DFT results

Calculations on epsilon-iron monosilicide (+1.5% uniaxial strain along [110]) with M06-SX (remark: doubtful: the k-points may have missed a band edge, or a crossing of bands) yield a theoretical VBM–CBM gap of 2.12 eV. Measurements on unstrained FeSi (B20, P213) find a band gap of 0.06 eV (approximate value).
Calculations on tetragonal Ga10CoLa2 [I4/mmm] with DFT-r2SCAN yield a ΔHf of -0.50 eV/atom.